DFT results

According to PBEsol, CuGaS2 in P3m1 has a unit-cell parameter a of 3.750 angstrom, a lattice parameter c of 6.167 angstrom, a volumetric mass density of 4.364 g/cm^3 and a longest center-to-vertex distance in the S coordination polyhedron of 2.399 angstrom. Measurements on CuGaS2 (I-42d) find a density of 4.45 g/cm³ (single crystal).